Computed values

Compound, Symmetry, Case, Method, Remark, Surface energy [J m-2]
(010) Au3In5Sb surface, No. 44, 20.9 Å slab, WC, doubtful: it includes the strain energy of another functional's geometry, 0.7
(11-20) KBiSTe surface, No. 160, 6.4 Å slab, hybrid DFT (HSE06), -, 0.4